First-principles data

Formula; Space group; System; Theory; Remark; Result
bixbyite In2O3; -; aluminum on the indium site adjacent to gallium on the indium site (AlIn–GaIn), charge +1, spin 1/2, on the In site with 6 O at a mean 2.18 Å and the In site with 6 O at a mean 2.19 Å, about C1 symmetry, nucleus: Ga with 5 O at 1.91 to 2.06 Å, part of the defect, 2.71 Å from the atom with the most spin; DD-PBE0 on HSE06 geometries; -; site spin magnetisation (Voronoi-cell integration) -0.007 electrons
C; Fd-3m, cubic; substitutional aluminum adjacent to substitutional nitrogen (AlC–NC), charge +1, spin 1/2, about Cs symmetry; hybrid DFT (HSE06); probably depends on the cell's size; "N↑ − N↓ summed over all Al atoms 0.05 electrons; N↑ − N↓ summed over all C atoms 0.95 electrons; N↑ − N↓ summed over all N atoms 0.00 electrons"
gaseous SnMe3(NCO); -; name: (isocyanato)trimethyltin; binary-encounter-Bethe (BEB) theory on G0W0 levels//ωB97X-D3(BJ); not checked against measurements; "total ionization cross section at an incident electron energy of 100 eV 17.5 Å²; total ionization cross section at an incident electron energy of 200 eV 13.9 Å²; total ionization cross section at an incident electron energy of 500 eV 8.15 Å²; total ionization cross section at an incident electron energy of 1000 eV 4.94 Å²"
the reaction Rh(Me-amd)(CO)2* → Rh(Me-amd)(CO)* + CO* on Rh(111) precovered with 15.9 Zn per nm²; -; 1.57 nm² cell, Me-amd: N,N'-dimethylacetamidinate; harmonic transition-state theory on optB88-vdW//rev-vdW-DF2; "the same calculation in rev-vdW-DF2 missed its lab check on clean surfaces' barriers; the barrier may be too high, as the path starts above the reactants' lowest state; may be too fast, as any rise to the separated fragments isn't counted"; "log10 k_fwd (s⁻¹) at 200 °C 4.0; log10 k_fwd (s⁻¹) at 300 °C 5.6; log10 k_fwd (s⁻¹) at 400 °C 6.8; log10 of the reaction probability per incident gas molecule at 300 °C -1.0"
B1 MgO; -; nitrogen on the oxygen site adjacent to a magnesium vacancy defect (NO–VMg), charge +1, Cs symmetry, atom: the defect's N, with 1 O and 1 Mg as neighbours; DFT (r2SCAN); -; valence angle ∠(O–N–Mg) 72 degrees
amorphous gallium zinc oxide with an atomic Ga:Zn ratio of 5:1; -; "O atom (bonded to 2 Ga and 1 Zn; 3.44 Å from the defect) at an O vacancy (charge +2; the missing O was bonded to 2 Ga and 1 Zn; nearest metals Ga at 1.6 Å, Ga at 2.4 Å, Zn at 2.8 Å, Ga at 3.4 Å and Ga at 3.6 Å)"; HSE06 on r2SCAN geometries; "such values missed their lab check; a learned potential made the glass"; ¹⁷O quadrupolar coupling constant C_Q 6.21 MHz
CCHCHCC* → CHCHC* + C2* on aluminum-terminated D0₂₃-phase ZrAl3(110); -; -; rev-vdW-DF2; -; "stretched C–C distance of the dissociating bond in the transition state 2.10 Å; rigid-slab imaginary frequency at the first-order saddle point, given as a positive number 391 cm^-1; net Bader charge of the adsorbate at the transition state -4.85 e; zero-point energy contribution to the forward activation barrier -0.08 eV"
ligand redistribution PtF6(g) + Al(CH3)3(g) → Pt(CH3)F5(g) + Al(CH3)2F(g); -; -; ωB97X-D3(BJ); "a species has a lower, rearranged form; a species is a high-lying triplet, not what would really form"; entropy change of the reaction at 298 K and 1 bar 45.1 J/(mol K)
SiH4 adsorbed on Si-terminated MnP-type RhSi(011) (axes b < a < c) precovered with 4.4 PF3 per nm²; -; 1.58 nm² cell; rev-vdW-DF2; "an adsorbed state may be short-lived; it may split as it lands"; "Bader net charge Q_ads 0.03 e; change in work function due to adsorption -0.02 eV; harmonic ν_max of the adsorbate 2186 cm^-1"
O interstitial near the SiO2–Si(111) interface; -; 0.7 Å into the Si from interface 2, bonded to 2 Si at charge 0, bonded to 2 Si at charge -2; TASK; "one site in one model; its rebonding leaves an atom further out short of a bond; the defect moves or rebonds away from this site; its depth differs with its charge; the same calculation in HSE06 missed its lab check"; effective correlation energy U_eff at charge state -1 -1.99 eV
hydroxylated (001) face of monoclinic-phase HfO2 bearing 7.6 bridging OH groups per square nanometer; -; "surface Hf atom (bonded to 5 O, and to F of the adsorbate; 1.2 Å below the adsorbate-free surface's top heavy atom) beside reacted XeF2 (split into Xe (with no bond to the surface) and 2 × F (on Hf)), coverage 0.95 per nm²"; PBEsol ΔSCF on r2SCAN+rVV10 geometries; "its lab check passed, but had no case like this; its calibration, in a metal, may not carry over; other products may be lower; less sure for a transition metal in a compound"; E_B(Hf 4f7/2) (adsorbate-free surface E_vac = 0, calibrated to one experimental line) 21.46 eV
hydrogenated a-SiC containing 42 atom % H (Si40C44H60 supercell); -; reaction Si-C + H2S → Si-SH + H-C of one molecule with one Si-C bond, at one 1.86 Å bond picked as typical, with the attacked Si bonded to 1 H and 3 C, and the leaving C to 4 Si at angles of 95°, 104° and 109° to the bond, at the transition state; r2SCAN+rVV10; the glass is a bond-switching model; "Bader charge on Si at the site of attack 2.66 e; Bader charge of the leaving carbon -2.40 e; partial charge (Bader) on the molecule's S -0.35 e; Bader charge of the transferred hydrogen 0.19 e"